DFT results

compound, space group, system, theory, remark, defect formation energy [eV]
Fr2AsOF5, I4mm, "neutral Fr vacancy, 36-atom cell, from the pure elements", HSE06, doubtful: it includes the strain energy of another functional's geometry, 5.57
orthorhombic titanium molybdenum telluride (TiMo3Te8), "Pmm2, No. 25", "neutral fluorine interstitial, pure-element reservoirs, 24-atom supercell", LDA, doubtful: it includes the strain energy of another functional's geometry, -2.54
orthorhombic CdZnSSe, "Pmm2, No. 25", "neutral sulfur-site vacancy (site 1 of 3), pure-element reservoirs, 24-atom supercell", r²SCAN, -, 3.18
cubic gold copper silicide (AuCuSi), "F-43m, No. 216", "neutral gold-site vacancy, pure-element reservoirs, 24-atom supercell", BEEF-vdW, doubtful: it includes the strain energy of another functional's geometry, 0.47
rhombohedral magnesium yttrium hafnium oxide (MgY2HfO6), "R3, No. 146", "neutral interstitial hafnium, pure-element reservoirs, 40-atom supercell", PBEsol, -, 5.79
cubic Sc-Rh-Zn compound Sc2RhZn, "Fm-3m, No. 225", "neutral zinc on the scandium site, pure-element reservoirs, 32-atom supercell", r2SCAN+SOC, -, 1.04
tetragonal Mg-Sc-Pd compound Mg2ScPd3, "P4/mmm, No. 123", "neutral palladium on the magnesium site, pure-element reservoirs, 24-atom supercell", r2SCAN+SOC, -, 0.53
PdCo7Si2Ge2, Pm, "neutral Co vacancy (site 7 of 7), 24-atom cell, from the pure elements", r2SCAN+rVV10, doubtful: it includes the strain energy of another functional's geometry, 1.38
Ag14SnGe, Amm2, "neutral Ag vacancy (site 5 of 7), 32-atom cell, from the pure elements", LDA, doubtful: it includes the strain energy of another functional's geometry, 1.30
monoclinic ordered Ge0.6Si0.4, "C2/c, No. 15", "neutral germanium on the silicon site (next to 4 Ge), Ge-rich environment, 50 atoms per supercell", MACE-MPA-0 (machine-learned potential), -, 0.01
Ca3Mg7Ag4, C2/m, "neutral Ca vacancy (14-fold site), 42-atom cell, from the pure elements", PBEsol, -, 1.92
triclinic SiO2 (silica), "P1, No. 1", "neutral carbon interstitial, O-rich environment, 24 atoms per supercell", HSE06, doubtful: it includes the strain energy of another functional's geometry, 4.23
monoclinic RbGeF2Cl, "P21/m, No. 11", "neutral argon interstitial, pure-element reservoirs, 40-atom supercell", PBEsol, -, 0.75
trigonal Sn6GeSi5, "P3m1, No. 156", "neutral fluorine interstitial, pure-element reservoirs, 36-atom supercell", rMS-RPBEl, doubtful: it includes the strain energy of another functional's geometry, -2.06
tetragonal strontium zinc gallium germanide (Sr2Zn3Ga4Ge), "P-4m2, No. 115", "neutral oxygen interstitial, pure-element reservoirs, 30-atom supercell", MACE-MPA-0 (machine-learned potential), -, -3.17
Ta2VRu5, Pbam, "neutral V vacancy, 32-atom cell, from the pure elements", BEEF-vdW, doubtful: it includes the strain energy of another functional's geometry, 3.00
hexagonal GeSi2C2Sn, "P63mc, No. 186", "neutral tin on the germanium site, pure-element reservoirs, 36-atom supercell", OFR2, doubtful: it includes the strain energy of another functional's geometry, 1.48
orthorhombic calcium lanthanum copper telluride (CaLaCuTe3), "Cmcm, No. 63", "neutral copper on the tellurium site (6-fold site), pure-element reservoirs, 36-atom supercell", r2SCAN+SOC, doubtful: it includes the strain energy of another functional's geometry, 4.07
tetragonal ordered In0.75Ga0.25Sb, "P-4m2, No. 115", "neutral interstitial antimony, pure-element reservoirs, 32-atom supercell", LDA, doubtful, 2.17
tetragonal Hf-In-Al compound Hf9In2Al, "P4/mmm, No. 123", "neutral aluminum on the indium site, pure-element reservoirs, 24-atom supercell", HSE06, doubtful: it includes the strain energy of another functional's geometry, -0.25
orthorhombic uranium vanadium carbide (UVC2), "Pnma, No. 62", "neutral uranium-site vacancy, pure-element reservoirs, 32-atom supercell", PBEsol+SOC, doubtful: it includes the strain energy of another functional's geometry, 6.19
orthorhombic In4GaTe4Se, "Imm2, No. 44", "neutral tellurium-site vacancy (site 1 of 4), pure-element reservoirs, 30-atom supercell", r2SCAN+SOC, doubtful: it includes the strain energy of another functional's geometry, 1.44
In6NPAs4, Pm, "neutral Cu interstitial, 24-atom cell, from the pure elements", SOGGA11, doubtful: it includes the strain energy of another functional's geometry, 0.77
trigonal barium scandium bismuth oxide (Ba3ScBi2O9), "P-3m1, No. 164", "neutral bismuth-site vacancy, pure-element reservoirs, 30-atom supercell", HSE06, doubtful: it includes the strain energy of another functional's geometry, 9.91